r2SCAN+rVV10 gives the (112) surface of tetragonal (P42/nmc) ZrO2 (indexed on the primitive cell, with water at a chemical potential of -1.0 eV from a free molecule's energy at 0 K, lowest termination found) (remark: this method missed its lab check) a surface energy of 1.09 J/m².